First-principles data

Q: What does DFT-LDA give for ThPdAl (space group P-62m)?
A: The energy of formation is -0.80 eV/atom.

Task: estimate the r2SCAN meta-GGA result for orthorhombic strontium gallium silicide (Sr₂GaSi) (space group Amm2).
Answer: shear modulus 31 GPa and Young's modulus 73 GPa

Q: What does DFT (PBEsol) give for the (001) face of orthorhombic intermetallic La₂Ni (space group Pnma) (spin-restricted)?
A: The work function is 2.50 eV.

Task: estimate the the study of doping limits (r2SCAN+rVV10, against HSE06's band edges) result for tetradymite Bi14Te13S8 (space group R-3).
Answer: n-type doping limit below the conduction-band bottom -0.23 eV

Q: What does r2SCAN meta-GGA give for the (10-17) face of rhombohedral Sc₄Te₂Se (space group R-3m) (remark: on (10−17), next to Sc)?
A: The barrier to splitting adsorbed H2 in r2SCAN is 0.09 eV, the energy of H2's fragments side by side in r2SCAN is -2.22 eV and the transition-state energy for splitting H2 in r2SCAN is -0.07 eV.

Q: What does r2SCAN+rVV10 give for wurtzite ZnSe (space group P6₃mc)?
A: The calculated band gap is 1.90 eV.
Experiment gives ZnSe (P63mc) a band gap of 2.8 eV (wurtzite).

Q: What does band alignment in G0W0 (on r2SCAN's bands) give for the (010) face of triclinic Bi(N₃)₃ (space group P-1)?
A: The ionisation energy by G0W0 is 8.21 eV and the electron affinity by G0W0 at the most stable face is 4.37 eV.

Task: estimate the HSE06 hybrid DFT result for Ba5(PO4)3Cl (space group P63/m).
Answer: net moment 0.00 μB/atom